Calculations on a neutral native As interstitial in BeAs2 (P2_1/c) (48-atom supercell, As-rich conditions) with HSE06 (remark: doubtful: it includes the strain energy of another functional's geometry) yield a defect formation enthalpy ΔHf of 2.71 eV.